Simulation summary

At the rev-vdW-DF2 level, the band of the symmetric Hf-O stretch of O bonded to two Hf (one mode per cell) at the reacting site after the step HfCl3* → HfCl2* + Cl* (earlier: HfCl4 dissociates at its bond to Cl) on bare monoclinic HfO2(-111) (1.3 nm² cell) (remark: the product may have lower forms) shows a mean bond distance of the stretching bonds of 1.974 Å.
At the r²SCAN+rVV10 level, a surface As atom (bonded to 3 Ga, and to Ga of the adsorbate; 0.2 Å below the adsorbate-free surface's top heavy atom) beside intact adsorbed GaEt3 on GaAs(110) (clean surface) (coverage = 0.74/nm2) (remark: at best metastable, as a reacted form is lower) shows an As-Ga bond length (min) of 2.42 Å, a longest As–Ga bond of 2.47 Å and an arsenic–gallium bond distance to the adsorbate of 2.60 Å.
At the rev-vdW-DF2 level, the band of the C-C stretch of CH3 bonded to C (one mode per cell) at the reacting site before the step Et* + H* → C2H6 (earlier: C2H6 dissociates at a bond to H) on clean Mo(110) (slab model with a cell area of 1.1 nm²) (remark: such values missed their lab check in r2SCAN+rVV10) shows a harmonic frequency of 950 cm⁻¹.
According to rev-vdW-DF2//r²SCAN+rVV10, CO₂* on rutile SnO₂(110) fluorinated with 4.7 on-top and 4.7 bridging F per nm² (not dissociated, surface concentration 0.78E14 cm-2) (remark: not checked against measurements; depends on the slab's thickness) has an adsorbate binding energy Eb (more negative = stronger binding) of -0.22 eV.
At the RPBE//rev-vdW-DF2 level, the dissociation of adsorbed BH₃ into BH₂* and H* on Rh(111) bearing 1.3 hexafluoroacetylacetonate per nm² (1.57 nm² cell, hfac: hexafluoroacetylacetonate) (remark: not checked against measurements) shows an energy change of the surface reaction, each species adsorbed on its own of -0.10 eV.
At the rev-vdW-DF2 level, the band of the C-H stretch of CH bonded to two C and Ru (5 modes per cell) at the reacting site after the step RuCp2 → Ru(C5H5)* + C5H5* on Ir(111), with a quarter layer of O in fcc hollows (2×2) (slab model with a cell area of 1.0 nm²) (remark: not checked against measurements; the product may have lower forms) shows an infrared intensity I⊥ (per cell, field perpendicular to the surface plane) of 1.5 km/mol.
According to ωB97M-V/SMD//B3LYP-D4, the aqueous cleavage of the Si-O bond of Si(OH)2-O in the ring Si(OH)2O(SiH2O) (a cluster model of strained SiO2) by OH⁻ with N(CH3)4⁺ (3 additional explicit water molecules, 1 M preassociated etchant, associative pathway) (remark: this method missed its lab check) has an Eel(reactant complex) − Eel(separated reactants) of -107.8 kJ/mol, a ΔEel(separated reactants → TS1, Si–O formation + 2 H transfers) of -61.5 kJ/mol, an electronic energy change on forming the intermediate adduct from the isolated reactants of -137.3 kJ/mol, an electronic energy of the silicon–oxygen bond cleavage transition state (TS2) referenced to the infinitely separated reactants of -127.0 kJ/mol and a ΔE_elec of the product complex vs. separated reactants of -191.1 kJ/mol.
According to HSE06 ΔSCF on r²SCAN geometries, C on O's site next to Ti on Zr's site in monoclinic ZrO2 (P21/c) (charge -2, on the O site with 4 Zr at 2.15 to 2.27 Å, atom: Ti with 1 C at 1.90 Å and 6 O at 1.98 to 2.56 Å, part of the defect) (remark: such values missed their lab check, which had only other elements) has a Ti 2p XPS chemical shift vs. Ti on the Zr site (q = 0) of -2.42 eV.
According to HSE06-D3(BJ)//r²SCAN+rVV10, the ligand transfer F* + SiCl2(CH3)2 → Cl* + SiFCl(CH3)2, which hands Cl to a top Mg atom (originally bonded to 5 F) on MgF₂ surface with (110) orientation (in-plane supercell area: 1.58 nm2) (remark: not checked against measurements) has a relative energy of the most stable bound configuration found, referenced to the separated reactants of -1.55 eV.
According to HSE06 ΔSCF on r²SCAN geometries, Al on Y's site next to Ca on Y's site in cubic Y2O3 (Ia-3) (charge -1, on the Y site with 6 O at 2.25 to 2.33 Å, atom: Ca with 6 O at 2.28 to 2.57 Å, part of the defect) (remark: such values missed their lab check, which had only other elements) has a Ca 2p XPS chemical shift vs. Ca on the Y site (q = -1) of 0.25 eV.
According to r²SCAN+rVV10, one CO2 molecule in TiSi₂O₆ in non-crystalline form (at one cell's bottleneck, in a ring of 7 Si and 7 O atoms, centred 1.74 Å from the nearest atom of the undisturbed glass, closest contact C to O 2.56 Å, at the transition state) (remark: a learned potential made the glass; for the intact gas, which may also react with the glass) has a rigid-host harmonic frequency ω of guest mode 7 (in descending order of frequency) of 200 cm⁻¹ and a rigid-host harmonic frequency ω of guest mode 8 (in descending order of frequency) of 180 cm⁻¹.
According to transition-state theory on r²SCAN-D4//ωB97M-V, the gas-phase reaction La(OMe)3 + NH3 → La(NH2)(OMe)2 + MeOH (remark: not checked against measurements; the saddle lies below the separated products; the reactants first form a complex; the barrier from the reactants' complex may be much higher) has a log10(k′/s⁻¹), with k′ the pseudo-first-order rate constant at 100 Pa co-reactant and 300 °C of -0.2.
At the r²SCAN-D4/SMD//B3LYP-D4 level, the aqueous cleavage of the Si-O bond of Si(OSi(OH)3)2(OH)-OSi(OH)3 (a cluster model of SiO2) by H3PO4 (plus 3 explicit H2O, etchant conc. 1 M, proceeding associatively) (remark: this method missed its lab check) shows an activation free energy at 25 °C (largest rise from the reactants or any earlier minimum) of 69.1 kJ/mol and a lg(k/s⁻¹) per bond from Eyring theory at 25 °C and c(etchant) = 1 mol/L of 0.7.
At the hybrid DFT (HSE06) level, the point defect Mn_Si in 3C-silicon carbide (F4̄3m) (neutral defect with 3 unpaired electrons) (remark: rough, as its electronic state depends on the k-points; rough, as a distortion around the defect is nearly unstable) shows a Mn–C stretching force constant for the 3 nearest C neighbors of 7.9 eV/Å² and a k_stretch(Mn–C) for the 4th nearest C of 9.7 eV/Å².
At the ωB97M-V//ωB97X-D3(BJ) level, the protolysis reaction ReF₆(g) + (CH₃)₂NNH₂(g) → Re(CH₃N(CH₃)NH)F₅(g) + HF(g) shows an Eckart tunnelling factor κ at 100 °C for the highest TS of 1, an Eckart tunnelling factor κ at 200 °C for the highest TS of 1, an Eckart tunnelling factor κ at 300 °C for the highest TS of 1 and an Eckart tunnelling factor κ at 400 °C for the highest TS of 1.
According to HISS, oxygen vacancy (V_O) in the vicinity of the HfO₂/Si(001) interface (1.1 Å into the amorphous HfO2 from interface 1, the upper (001) face of Si against HfO2, total charge 0, reaction: the O vacancy + H2 → 2 H on its cations) (remark: one path at one site in one model; the bonds that change differ from those named; an end point may not be fully relaxed; the reactants have a lower arrangement; not checked against measurements) has an initial-state energy relative to the isolated neutral site and gas-phase H₂ of 0.41 eV.